DFT results

compound & symmetry & case & theory & remark & γ$_{surf}$ [J/m2] \\
\hline
La$_{2}$NiGa$_{6}$(111) surface & Fm$\bar{3}$m, #225 & slab thickness = 5.1 Å & r²SCAN & - & 1.08 \\
Mg$_{6}$PtAg$_{2}$(10$\bar{1}$1) surface & P$\bar{3}$m1, #164 & slab thickness = 11.0 Å & r²SCAN & - & 0.93 \\
TiMo6 & Fmmm & (100) surface, 4.7 Å film & PBEsol & - & 3.34 \\
In$_{2}$GaPSb$_{2}$(11$\bar{2}$0) surface & P3m1, #156 & slab thickness = 8.7 Å & WC & doubtful: it includes the strain energy of another functional's geometry & 0.49 \\
MoRu6Al5 & Immm & (001) surface, 19.0 Å film & r²SCAN & - & 2.40 \\
NaGeSb(10$\bar{1}$0) surface & P6$_{3}$mc, #186 & slab thickness = 10.4 Å & MS-PBEl & doubtful: it includes the strain energy of another functional's geometry & 0.65 \\
BaZnCl4 & Pbcn & (001) surface, 10.2 Å film & vdW-DF2 & doubtful: it includes the strain energy of another functional's geometry & 0.28 \\
SrTcO$_{3}$(100) surface & C2/m, #12 & slab thickness = 12.2 Å & BLYP & doubtful: it includes the strain energy of another functional's geometry & 0.35 \\
RbCuO$_{2}$(100) surface & Cmcm, #63 & slab thickness = 9.7 Å & r²SCAN & - & 0.26 \\
CoNi$_{2}$Al$_{2}$(10$\bar{1}$1) surface & R$\bar{3}$m, #166 & slab thickness = 9.1 Å & EAM (force field) & doubtful: the cells may differ in a second way, such as a distortion that only some of them made, so their differences needn't come from the stated change & 2.28 \\
SrPdIn(001) surface & Pnma, #62 & slab thickness = 16.9 Å & HSE06 & doubtful: it includes the strain energy of another functional's geometry & 0.84 \\
CuInSn & P42/mmc & (101) surface, 10.9 Å film & r²SCAN & - & 0.63 \\
Ca$_{2}$ZrO$_{4}$(100) surface & Pbam, #55 & slab thickness = 8.5 Å & rigid-ion Morse (force field) & - & 1.63 \\
ordered Mg$_{0.5}$Zn$_{0.5}$La(110) surface & Fm$\bar{3}$m, #225 & slab thickness = 8.0 Å & PBEsol & - & 0.84 \\
TaPt(101) surface & P4/mmm, #123 & slab thickness = 4.6 Å & EAM (force field) & - & 1.89 \\
PoSe$_{3}$(001) surface & Im$\bar{3}$m, #229 & slab thickness = 17.6 Å & SCAN+rVV10 & doubtful: it includes the strain energy of another functional's geometry & 0.44 \\
ZnWN$_{2}$(11$\bar{2}$0) surface & P6$_{3}$/mmc, #194 & slab thickness = 7.2 Å & mBEEF & doubtful: it includes the strain energy of another functional's geometry & 2.49 \\
BaOsF$_{6}$(11$\bar{2}$0) surface & R$\bar{3}$m, #166 & slab thickness = 3.8 Å & r2SCAN+rVV10 & doubtful: it includes the strain energy of another functional's geometry & 0.38 \\
HfTa$_{2}$NbN$_{4}$(11$\bar{2}$0) surface & P3m1, #156 & slab thickness = 7.5 Å & r²SCAN & - & 2.68 \\
BaIrSnGe & P4/nmm & (100) surface, 8.4 Å film & LDA & doubtful: it includes the strain energy of another functional's geometry & 0.81 \\
CdZn$_{2}$S$_{3}$(11$\bar{2}$0) surface & R3m, #160 & slab thickness = 5.8 Å & HISS & doubtful: it includes the strain energy of another functional's geometry & 0.46 \\
HfZrMoZn(110) surface & P4mm, #99 & slab thickness = 11.9 Å & PBEsol & - & 2.05 \\
Ti2Ni3Si4 & P-3m1 & (11-20) surface, 5.7 Å film & PBEsol & - & 1.93 \\
Zr$_{4}$CuC$_{2}$N(11$\bar{2}$0) surface & R$\bar{3}$m, #166 & slab thickness = 8.2 Å & HISS & doubtful: it includes the strain energy of another functional's geometry & 2.63 \\